| Compound | Case | Theory | Remark | Stretching force constant between Se and Si (the nearest Si) [eV/Å²] | Stretching force constant between Se and Si (the 2nd to 4th nearest Si) [eV/Å²] |
|---|---|---|---|---|---|
| silicon-I | substitutional Se impurity, zero net charge | r2SCAN | rough, as its electronic state depends on the k-points; sensitive to a small gap between the defect's levels | 2.9 | 1.6 |